[r²SCAN] near-interface oxygen vacancy in the HfO2/Ga-terminated GaAs(001) stack, 0.1 Å into the GaAs from interface 1, the upper cation-terminated (001) face of GaAs against HfO2, total charge +1, reaction: H in the O vacancy → the vacancy + H on a nearby anion (remark: one path at one site in one model; only H's modes are counted; not checked against measurements): ΔZPE of the forward barrier for H = -0.054 eV, ZPE correction to Ea,fwd with D in place of H = -0.038 eV, zero-point shift of the backward barrier, protium = -0.175 eV, zero-point energy correction to the reverse barrier for deuterium = -0.124 eV, zero-point energy correction to the reaction energy, with hydrogen = 0.121 eV, zero-point energy contribution to ΔE of reaction, with deuterium = 0.086 eV
[r²SCAN] Al3Sc (space group Pm-3m, No. 221), L12 structure, in shear on (001) along [100], other stresses relaxed (remark: past the first instability in r2SCAN): true stress in shear at 24.5% strain = 10.9 GPa, true stress in shear at 28% strain = 11.5 GPa, true stress in shear at 29.8% strain = 11.5 GPa